DFT results

Crystal & Space group & System & Functional & Remark & Result \\
\hline
a-InGaZnO4 (cooling rate 270 K/ps) & - & Ga atom (bonded to 4 O; 3.34 Å from the defect) at an O vacancy (charge +2; the missing O was bonded to 1 In, 1 Ga and 2 Zn; nearest metals In at 2.4 Å, Zn at 2.4 Å, Ga at 2.6 Å, Zn at 3.0 Å and Zn at 3.2 Å) & LAK on r2SCAN geometries & such values missed their lab check; a learned potential made the glass & quadrupole coupling C_Q of ⁷¹Ga 26.9 MHz \\
gaseous Fe(O2CH) & - & name: (formato)iron & binary-encounter-Bethe (BEB) theory on Hartree-Fock orbitals with an ωB97M-V threshold & not checked against measurements; Hartree-Fock's electronic state may differ from DFT's; a ground state's spin is unsure & total electron-impact ionization cross section at 50 eV 6.75 Å²; total electron-impact ionization cross section at 70 eV 7.39 Å²; total electron-impact ionization cross section at 100 eV 7.52 Å²; total electron-impact ionization cross section at 200 eV 6.55 Å²; total electron-impact ionization cross section at 500 eV 4.24 Å²; total electron-impact ionization cross section at 1000 eV 2.69 Å² \\
neutral S atom interacting with a neutral Cl atom in vacuum & - & pair energy minus the sum of the isolated-atom energies, lowest state found & scalar-relativistic Hartree-Fock & not checked against measurements & interaction energy (0.15 Å apart) 9757.4 eV; interaction energy (0.2 Å apart) 5615.2 eV; interaction energy (0.25 Å apart) 3540.9 eV; interaction energy (0.3 Å apart) 2421.8 eV; interaction energy (0.35 Å apart) 1761.5 eV; interaction energy (0.4 Å apart) 1254.2 eV \\
an isolated pair of neutral P and Sc atoms & - & lowest electronic state found, spin-unrestricted & scalar-relativistic r2SCAN & - & expectation value of S² (1.6 Å apart) 0.50; expectation value of S² (1.8 Å apart) 0.00; expectation value of S² (2 Å apart) 0.00 \\
the 180° domain wall on (010) in polar orthorhombic (Pca21) ZrO2 & - & with the tetragonal pattern reversed and the polar layers in register, which is locally Pbca, strained across the polar axis by +3% along a and 0% along b & PBEsol & not checked against measurements & wall energy 18.1 mJ/m²; barrier for the whole wall to move one step (with oxygen staying in its cation tetrahedron) 589.6 mJ/m²; change in polarization across the wall (with oxygen staying in its cation tetrahedron) 95.3 μC/cm² \\
aqueous cleavage of the Si-O bond of SiF3-OPO(OH)2 (a cluster model of phosphosilicate glass) by F⁻ & - & with 3 extra explicit water molecules and 1 M etchant, via an associative route & r2SCAN-D4/SMD//B3LYP-D4 & this method missed its lab check & Gibbs energy barrier at 25 °C (largest rise from the reactants or any minimum reached first, even off the path) 30.0 kJ/mol; log10 of the Eyring rate per bond in s⁻¹ (25 °C, 1 mol/L of etchant) 7.5 \\
ruthenium aluminide & Pm-3m, cubic & fully relaxed (110)[1-10] shear deformation & r2SCAN & - & volume change (at 1.4% shear strain) 0.0 %; volume change (at 3.5% shear strain) 0.0 %; volume change (at 7% shear strain) 0.2 %; volume change (at 10.5% shear strain) 0.4 %; volume change (at 14% shear strain) 0.8 %; volume change (at 17.5% shear strain) 1.2 % \\
wet-etch step in which H3PO4 in water breaks the Si-O bond of the SiO2 cluster model Si(OH)2F-OSi(OH)3 & - & with 3 extra explicit water molecules and 1 M etchant, via an associative route & ωB97M-V/SMD//B3LYP-D4 & this method missed its lab check & electronic energy of the product complex relative to the separated reactants -51.9 kJ/mol \\
cobalt monosilicide & P2_13, cubic & C bound to the Si vacancy & PBEsol on rescaled r2SCAN geometries & not checked against measurements & log10 of the vacancies per host atom needed to trap half of the C (100 °C) -45.1; log10 of the vacancies per host atom needed to trap half of the C (400 °C) -25.4; log10 of the vacancies per host atom needed to trap half of the C (800 °C) -16.2 \\
the C11b MoSi2(110) / 28.2 O atoms per nm² / C11b MoSi2(110) junction & - & listed from the bottom up, close-packed rows parallel & r2SCAN + Landauer transport & this method missed its lab check on sharp joins of pure metals; an idealized interface; sensitive to the cell, as the crystal has few channels; tunneling, so only an order of magnitude; a lower structure may exist & specific resistance 11300 fΩ m²; mean electron reflection probability 99.9 %; Landauer conductance per area 8.863e-05 ×10¹⁵ S/m² \\
SiO2(101) (α-cristobalite, single SiOH: 4.9 nm⁻²) & - & surface O atom (bonded to Si, and to Si of the adsorbate; level with the adsorbate-free surface's top heavy atom) beside the adsorbed product of the step O-H* + SiMe2(NMe2)2 → O-SiMe(NMe2)2* + CH4, surface coverage 0.61 nm⁻² & PBEsol ΔSCF on r2SCAN+rVV10 geometries & its lab check passed, but had no case like this; the product may have lower forms & core-level O 1s binding energy (from the vacuum level of the adsorbate-free surface, calibrated to one measured line) 537.62 eV; core-level O 1s binding-energy shift (relative to the substrate's own line) -0.32 eV \\
Ni3Hf & P6_3/mmc, hexagonal & at the r2SCAN equilibrium geometry & r2SCAN + Boltzmann transport with a constant relaxation time & this method missed its lab check on Hall coefficients for a constant mean free path; the mean Hall coefficient's sign depends on the scattering that is assumed; so anisotropic that a polycrystal's value can lie far from the mean & ordinary weak-field Hall coefficient at 295 K (negative if electron-like) (field along a) 24.3 ×10⁻¹⁰ m³/C; ordinary weak-field Hall coefficient at 295 K (negative if electron-like) (field along c) 50.5 ×10⁻¹⁰ m³/C; ordinary weak-field Hall coefficient at 295 K (negative if electron-like) (averaged over directions) 33.0 ×10⁻¹⁰ m³/C \\
clean Mo(110) & - & C atom (bonded to 2 H, C and Ru; one of 2 alike) of intact adsorbed tricarbonyl(2,3-dimethylbutadiene)ruthenium, surface coverage 0.89 nm⁻² & r2SCAN ΔSCF on r2SCAN+rVV10 geometries & its lab check passed, but had no case like this; at best metastable, as a reacted form is lower & core-level C 1s binding energy (from the Fermi level, calibrated to one measured line) 283.68 eV \\
clean Cu(111) & - & tetrakis(dimethylamido)zirconium adsorbed on a full inhibitor layer of acetic acid (bound by AcOH → C2H3O2* + ½ H2; 6.7 per nm²), less one molecule per cell,, 1.48 nm² supercell & transition-state theory on r2SCAN+rVV10 & not checked against measurements; with estimated vibrations & Arrhenius activation energy of molecular desorption (250 °C) 0.80 eV; log10 of the prefactor of molecular desorption in s⁻¹ (250 °C) 19.0; log10 of the rate constant of molecular desorption in s⁻¹ (150 °C) 9.5; log10 of the rate constant of molecular desorption in s⁻¹ (250 °C) 11.3; log10 of the rate constant of molecular desorption in s⁻¹ (350 °C) 12.5 \\
zinc-blende aluminum arsenide & - & iron-on-aluminum substitution, neutral defect with 5 unpaired electrons, concentration 1 × 10²⁰ cm⁻³ & PBEsol (partly with r2SCAN force constants) + T-matrix and Boltzmann transport & the same calculation in r2SCAN missed its lab check; leaves out scattering by the defect's spin or reorientation & lattice thermal conductivity at 300 K (free paths limited by boundaries to 20 nm) 6.71 W/(m K); lattice thermal conductivity at 300 K (free paths limited by boundaries to 100 nm) 14.5 W/(m K); lattice thermal conductivity at 300 K (free paths limited by boundaries to 1000 nm) 28.2 W/(m K) \\
the gas-phase dissociative ionization e⁻ + SOF3 → SF3 + O⁺ + 2 e⁻ & - & - & ωB97M-V//ωB97X-D3(BJ) & not checked against measurements & thermochemical threshold energy at 0 K 17.75 eV \\
a-InZnO (In:Zn = 1:1) & - & Zn atom (neighbours O at 1.95, 1.99, 2.04 and 2.09 Å; nearest metal Zn at 2.80 Å; 2.08 Å from the defect) at an O vacancy (charge +1; the missing O was bonded to 2 In and 1 Zn; nearest metals In at 2.0 Å, Zn at 2.1 Å, In at 2.2 Å, In at 3.1 Å and In at 3.3 Å) & HSE06 on r2SCAN geometries & not checked against measurements; a learned potential made the glass; it may ionize in a larger cell; the isotropic part lacks core polarization; this form is never the stable one in HSE06 & isotropic ⁶⁷Zn hyperfine coupling 18.1 MHz; principal ⁶⁷Zn hyperfine value (smallest in size) 15.8 MHz; principal ⁶⁷Zn hyperfine value (middle in size) 16.2 MHz; principal ⁶⁷Zn hyperfine value (largest in size) 22.2 MHz \\
Cp adlayer on aluminum-terminated Al3Ti(110) & - & surface cell area 1.87 nm² & rev-vdW-DF2 & - & work function (2.1 per nm²) 4.24 eV; mean Bader charge per adsorbate (2.1 per nm²) -0.77 e; work function (2.7 per nm²) 4.13 eV; mean Bader charge per adsorbate (2.7 per nm²) -0.78 e; work function (3.2 per nm²) 4.18 eV; mean Bader charge per adsorbate (3.2 per nm²) -0.74 e \\
Ge(100)-(2×1), with one H on each dimer atom & - & etch step (*Ge)2(*GeH)GeF + HF(g) + NH3(g) → (*Ge)2GeF2 + *GeH2 + NH3(g) (HF breaking the Ge-Ge dimer bond, with NH3 as the proton's relay), 1.28 nm² cell & HSE06-D3(BJ)//r2SCAN+rVV10 & not checked against measurements & co-adsorption energy of both molecules before reaction (negative if bound) -1.00 eV; reaction energy (from the separated reactants to the separated products) -0.50 eV; reaction energy (from the separated reactants to the adsorbed products, before desorption) -0.76 eV; desorption energy of the gaseous product 0.26 eV \\
SiO2 on the polar faces of GaN & - & N atom (bonded to 1 H at 1.01 Å and 3 Ga at 1.96 to 1.97 Å; bonded to the added H; 3.7 Å into the GaN from the interface at the Ga face (0001) of GaN) at interstitial H (charge +1; 4.7 Å into the GaN from the interface at the Ga face (0001) of GaN) in a stack & PBEsol ΔSCF on HSE06 geometries & atoms' shifts narrowly missed their lab check; one small model of the interface & core-level N 1s binding-energy shift (relative to the same atom without the defect) 1.09 eV; initial-state part of the N 1s shift (relative to the same atom without the defect) 0.75 eV; final-state (screening) part of the N 1s shift (relative to the same atom without the defect) 0.34 eV \\
polar orthorhombic (Pca21) HfO2 with Al on 12.5% of the cation sites and compensating vacancies on 3.12% of the O sites & - & stress-free, one quasi-random Hf28Al4O62 cell, single domain, axis 1 the long one and 3 along the polarization as counted from fluorite & LDA & not checked against measurements; a more distorted form of the stress-free polar phase is lower & elastic constant C44 83 GPa; elastic constant C55 59 GPa; elastic constant C66 107 GPa \\
chlorine-passivated Si(100)-2×1 surface with a single Cl on every dimer atom & - & C atom (in C7H6O; bonded to H and 2 C; one of 5 alike) of reacted benzaldehyde (inserted into a surface Si-Si bond), surface coverage 0.85 nm⁻² & PBEsol ΔSCF on r2SCAN+rVV10 geometries & its lab check passed, but had no case like this; other products may be lower & core-level C 1s binding energy (from the vacuum level of the adsorbate-free surface, calibrated to one measured line) 289.44 eV \\
titanium nitride & Fm-3m, cubic & self-supporting film (orientation (100), thickness 0.64 nm), thickness: 3 atomic layers, adsorbate: O (ordered, top side only), coverage: 5.6 atoms/nm² & PBEsol on rescaled r2SCAN geometries & partly reconstructed from the ideal cut & density of states at the Fermi level (per atom of the conductor) 0.347 states/(eV atom) \\
neutral V atom interacting with a neutral Hg atom in vacuum & - & pair energy minus the sum of the isolated-atom energies, lowest state found & scalar-relativistic r2SCAN & not checked against measurements & interaction energy (0.7 Å apart) 748.1 eV; interaction energy (0.8 Å apart) 439.6 eV; interaction energy (0.9 Å apart) 269.5 eV \\
zinc-blende GaAs & F-43m & interstitial B, charge +1, no free-carrier scattering & PBEsol (partly with r2SCAN force constants) + T-matrix and Boltzmann transport & the same calculation in r2SCAN missed its lab check on dopants that give free carriers; the defect's scattering is probably a little low; from a small supercell, whose images affect the defect strongly & lattice thermal conductivity at 300 K (1e17 defects/cm³) 35.9 W/(m K); lattice thermal conductivity at 300 K (1e18 defects/cm³) 35.2 W/(m K); lattice thermal conductivity at 300 K (1e19 defects/cm³) 30.6 W/(m K); lattice thermal conductivity at 300 K (1e20 defects/cm³) 18.8 W/(m K); lattice thermal conductivity at 300 K (1e21 defects/cm³) 8.53 W/(m K) \\
gas-phase reaction CH3CH2OH + Si(NH2)4 → NH3 + Si(NH2)3(OCH2CH3) & - & second reactant: a molecular model of an amino group; surface modeled: silicon nitride & ωB97M-V//ωB97X-D3(BJ) & not checked against measurements & reaction enthalpy at 298 K -48.2 kJ/mol; Gibbs energy of reaction at 100 °C and 1 bar -49.7 kJ/mol; Gibbs energy of reaction at 200 °C and 1 bar -49.1 kJ/mol; Gibbs energy of reaction at 300 °C and 1 bar -48.4 kJ/mol; Gibbs energy of reaction at 400 °C and 1 bar -47.6 kJ/mol \\
gas-phase reaction Sc(acac)3 → Sc(acac)2 + acac & - & acac: acetylacetonato & a collision-limit estimate on ωB97M(2)//PBE0-D3(BJ) & not checked against measurements; the functionals disagree widely & log10 of an upper bound on the high-pressure rate constant in s⁻¹ (200 °C) -34.4; log10 of an upper bound on the high-pressure rate constant in s⁻¹ (300 °C) -24.7; log10 of an upper bound on the high-pressure rate constant in s⁻¹ (400 °C) -18.0 \\
clean Ir(111) & - & C atom (in C9H17N2Zr; bonded to H, 2 C and Zr; one of 5 alike) of reacted ZrCp(NMe2)3 (split into C9H17N2Zr (on Ir) and C2H6N (on Ir)), surface coverage 0.98 nm⁻² & RPBE ΔSCF on r2SCAN+rVV10 geometries & its lab check passed, but had no case like this; other products may be lower; a charge-transfer final state, so the main line may lie higher & core-level C 1s binding energy (from the Fermi level, calibrated to one measured line) 284.63 eV \\
non-crystalline In–Ga–Zn oxide with [In]:[Ga]:[Zn] = 3:1:2 & - & O atom (neighbours Zn at 1.97 Å (which has 4 O), Zn at 2.02 Å (4 O), In at 2.08 Å (5 O), Zn at 2.10 Å (5 O); 2.47 Å from the defect) at an O vacancy (charge +2; the missing O was bonded to 2 In and 2 Zn; nearest metals Zn at 2.1 Å, In at 2.4 Å, In at 2.5 Å, Zn at 2.5 Å and In at 3.2 Å) & r2SCAN with a full core hole & such values missed their lab check; a learned potential made the glass & shift of the onset of the O K-edge absorption (relative to the same atom without the defect) 0.20 eV; shift of the centroid of the O K-edge absorption (relative to the same atom without the defect) -0.08 eV \\
freestanding (010) film of orthorhombic TiO2 (brookite, space group Pbca) with a thickness of 4 cation layers & - & indices defined for lattice constants 9.2, 5.4, 5.1 Å, nothing adsorbed & r2SCAN+rVV10 & not checked against measurements; these methods wrongly put other TiO2 phases below rutile & energy relative to the bulk rutile (P42/mnm) phase 449.6 meV per cation; energy of the crystal that it was cut from relative to the bulk rutile (P42/mnm) phase -15.8 meV per cation \\
β-silicon nitride & P6_3/m, hexagonal & defect pair of oxygen in an interstitial position and hydrogen in an interstitial position, μ_tot(q = -2) = 1 μB, μ_tot(q = -3) = 0 μB, q = -2 in a metastable atomic configuration & r2SCAN & one charge is never the lowest (negative U); the pair isn't bound at some charges; this method missed its lab check & transition level above valence band (-2/-3) 2.10 eV; transition level below conduction band (-2/-3) 2.89 eV \\
NH2/NH3-terminated GaN(0001) (3:1 ratio, all surface Ga atoms capped) & - & band of the scissor of NH2 bonded to Ga (mixed with the antisymmetric deformation of NH3 bonded to Ga; the 2nd highest in wavenumber of 4 such; 3 modes per cell), cell area 1.0 nm² & r2SCAN+rVV10 & not checked against measurements; the slab has an unscreened polarization field & infrared intensity (per cell, field normal to the surface) 2.5 km/mol \\